With r2SCAN, we obtain for Ta on Si's site in β-Si3N4 (space group P63/m) (net spin 1 μB at charge 0 and 0 μB at charge -1) (remark: the spin is unsure; a lower electronic state was found; such barriers missed their lab check, and real ones can be far lower) a classical electron-capture energy barrier from the crossing of the configuration-coordinate curves, initial charge 0 of 0.05 eV, a Marcus electron-capture barrier, q = 0 of 0.01 eV and a hole capture barrier from Marcus theory (initial charge state -1) of 1.54 eV.

Calculations on a Ru atom occupying a Hf lattice site in monoclinic hafnia (spin state with total moment 3 μB for defect charge +1 and 2 μB for defect charge 0) with r2SCAN (remark: from an extrapolated curve; such barriers missed their lab check, and real ones can be far lower) yield a classical electron-capture energy barrier from the crossing of the configuration-coordinate curves, initial charge +1 of 1.99 eV.

Calculations on a C interstitial in alpha-quartz silica (spin state with total moment 1 μB for defect charge +1 and 0 μB for defect charge 0) with HISS (remark: one charge is never the lowest (negative U); the same atoms are lower as another defect; such barriers missed their lab check, and real ones can be far lower) yield a hole capture barrier E_b (classical, CCD, initial charge state q = 0) of 0.85 eV and a hole capture barrier from Marcus theory (initial charge state 0) of 0.62 eV.

With DD-r²SCAN, we obtain for interstitial Ta in diamond cubic Si (space group Fd-3m) (net spin 1 μB at charge 0 and 0 μB at charge -1) (remark: such barriers missed their lab check, and real ones can be far lower) a classical electron-capture energy barrier from the crossing of the configuration-coordinate curves, initial charge 0 of 0.10 eV and a Marcus electron-capture barrier, q = 0 of 0.06 eV.

Calculations on Se on O's site in InGaZnO4 (space group P2/m) (with its cations ordered, on the O site with 2 Ga + 2 Zn neighbours at a mean 2.03 Å, net spin 1 μB at charge +3 and 0 μB at charge +2, in a metastable form at charge +3) with DD-r²SCAN (remark: one charge is never the lowest (negative U); the carrier changes its orbital on the way; from an extrapolated curve; such barriers missed their lab check, and real ones can be far lower) yield a classical electron-capture energy barrier from the crossing of the configuration-coordinate curves, initial charge +3 of 0.89 eV.

With DD-r²SCAN, we obtain for an O atom occupying a C lattice site neighboring a Si monovacancy in 4H-silicon carbide (hk pair with h on the C sublattice and k on the Si sublattice, net magnetic moment 1 μB when the charge is -1 and 0 μB when it is -2) (remark: such barriers missed their lab check, and real ones can be far lower) a classical electron-capture energy barrier from the crossing of the configuration-coordinate curves, initial charge -1 of 0.19 eV and a Marcus electron-capture barrier, q = -1 of 0.21 eV.

Calculations on a F atom occupying a N lattice site neighboring a Ga monovacancy in wurtzite gallium nitride (space group #186) (spin state with total moment 1 μB for defect charge +2 and 2 μB for defect charge +1) with DD-r²SCAN (remark: the spin is unsure; may be a broken-symmetry spin state; from an extrapolated curve; such barriers missed their lab check, and real ones can be far lower) yield a hole capture barrier E_b (classical, CCD, initial charge state q = +1) of 0.01 eV.

With DD-r²SCAN, we obtain for a Te atom occupying an O lattice site in beta-gallium(III) oxide (space group #12) (on O bonded to 3 Ga at 1.91 Å on average, magnetization 0 μB per cell at charge +6 and 1 μB per cell at charge +5, not the lowest-energy form at charge +6) (remark: it has rearranged away from the named sites; the same atoms are lower as another defect; one charge is never the lowest (negative U); an unsure charge correction; the host also self-traps holes; such barriers missed their lab check, and real ones can be far lower) a hole capture barrier E_b (classical, CCD, initial charge state q = +5) of 0.00 eV and a hole capture barrier from Marcus theory (initial charge state +5) of 0.01 eV.